DFT results

1. PtFe3Si4 [R3, #146]: HSE06 net magnetic moment μ 0.3 Bohr magnetons per atom
2. Co2Cu5Ni5 [C2/m], +0.75% biaxial strain in the (001) plane: HSE06 net magnetic moment μ 0.7 Bohr magnetons per atom